4H-SiC in P63mc, Sc on Si's site next to interstitial H, 4H polytype, charge 0, on the Si site with 4 C at 1.88 to 1.89 Å / r2SCAN (remark: such values missed their lab check) / initial-state C 1s core-level binding energy shift relative to pristine bulk, averaged over 2 atoms at 3.1 Å from the defect center (highest value among 3 inequivalent site types at that distance): 0.11 eV / C 1s XPS binding energy shift from the pristine host (initial-state approximation, one atom 3.2 Å away from the defect center): 0.09 eV / C 1s XPS binding energy shift from the pristine host (initial-state approximation, one atom 3.3 Å away from the defect center): 0.12 eV / average change in silicon 2p binding energy from its perfect-crystal value for 2 atoms 3.7 Å from the defect center (initial-state approximation): 0.15 eV / Si 2p XPS binding energy shift from the pristine host (initial-state approximation, one atom 3.8 Å away from the defect center): 0.13 eV